Simulation summary

CdHgO2 in R-3m, (11-20) surface, 7.0 Å film; TPSS; computed band gap E_g 1.13 eV
Sn2In3Ni5 in Cmcm; HSE; computed band gap E_g 0.00 eV
MgLa2SiO6 in I4/m; HSE; computed band gap E_g 4.94 eV
In5As4Sb in Imm2, (100) surface, 4.4 Å film; HSE; computed band gap E_g 2.06 eV
Ta2IrAl3 in P63/mmc; r2SCAN+D3(BJ)-ATM+SOC; computed band gap E_g 0.00 eV
Pb8AuAg3Ca4 in I-42m; HISS; computed band gap E_g 0.00 eV
Ag7In6 in R-3m; HSE12; computed band gap E_g 0.00 eV
Zr2Hf4C3O2 in C2; r²SCAN; computed band gap E_g 0.00 eV